Calculated properties

## MoTe4Br (P-1), sheet, 1 layer
r2SCAN+D3(BJ) results
average nearest-neighbour interatomic distance: 2.762 angstrom
height difference Δz between the highest and lowest atoms: 4.603 angstrom
lattice parameter a: 6.839 angstrom
lattice parameter b: 15.81 angstrom

## InGaAlSbAs$_{2}$ (C2, no. 5)
MACE-MPA-0 (machine-learned potential) results
Voigt–Reuss–Hill shear modulus: 25.96 GPa
polycrystalline Young's modulus (Hill): 67.31 GPa
maximum zone-centre phonon frequency ω$_{max}$ of the modelled cell: 315.5 cm-1
energy of mixing ΔE$_{mix}$ (reference states: InGaAlSb$_{3}$ and InGaAlAs$_{3}$, both in space group Imm2): 13.41 meV/atom
ν$_{H}$: 0.296
empirically predicted hardness H$_{V}$: 3.921 GPa

## W$_{2}$MoTaN$_{4}$ (P3m1, no. 156), (11$\bar{2}$0) surface plane, 7.2 Å film
DFT (PBEsol) results
density of states within about 0.2 eV of the Fermi energy: 0.584 states/eV per atom

## tetragonal tungsten disilicide (I4/mmm, no. 139), neutral tungsten-on-silicon antisite, under -0.5% of biaxial strain in the (001) plane, 27-atom cell, W-rich
PET-MAD-S 1.6 (machine-learned potential) results
formation enthalpy: 2.55 eV

## BiSbI$_{3}$Br$_{3}$, freestanding sheet
HSEsol results
remark: doubtful: it includes the strain energy of another functional's geometry
mixing energy relative to isostructural BiSbI$_{6}$ and BiSbBr$_{6}$ sheets: 2.788 meV/atom

## PdNiSi$_{2}$ (Pmn2$_{1}$, no. 31), (010) surface plane, 16.1 Å film
DFT-LDA results
calculated band gap: 0.00 eV

## GaAl$_{5}$N$_{6}$ (Cm, no. 8), neutral aluminum self-interstitial, 24-atom cell, from the pure elements
PET-OMat-S (machine-learned potential) results
formation enthalpy: 6.83 eV

## TaWS$_{4}$, freestanding sheet
DFT (PBE) results
lattice parameter a: 3.270 angstrom
lattice parameter b: 5.682 angstrom
height difference Δz between the highest and lowest atoms: 3.135 angstrom

## WO$_{3}$ (tungsten(VI) oxide) (P4/nmm, no. 129), neutral tungsten vacancy defect, 32-atom cell, W-rich
DFT (r2SCAN) results
formation enthalpy: 18.74 eV

## TiVSi$_{4}$ (F222, no. 22), (110) surface plane, 4.0 Å film
DFT-LDA results
E$_{surf}$: 2.21 J/m²

## Cd$_{2}$Zn$_{8}$Te$_{3}$S$_{3}$Se$_{4}$ (Pm, no. 6)
Stillinger-Weber (force field) results
average volume per atom: 24.5 Å³ per atom

## SnSiO4 (I-4)
DFT (PBEsol) results
average volume per atom: 17.9 Å³ per atom

## Si$_{6}$Ge$_{5}$Sn (P3m1, no. 156), aluminum substituting for silicon (site 3 of 6), 16.7% Al
DFT (r2SCAN) results
density of states within about 0.4 eV of the Fermi energy: 0.139 states/eV per atom

## CoFe (Cmme, no. 67), (010) surface plane, 4.0 Å film
DFT (PBE) results
E$_{surf}$: 2.20 J/m²

## LiSbTe$_{2}$ (P$\bar{3}$m1, no. 164)
r2SCAN+rVV10 results
effective mass of electrons: 0.15 m₀

## Co (Fm-3m), (001) surface, 15.6 Å film
revPBE results
density of states within about 0.2 eV of the Fermi energy: 1.089 states/eV per atom
spin polarisation near the Fermi level: -74.30 %
maximum local spin moment: 1.885 μ_B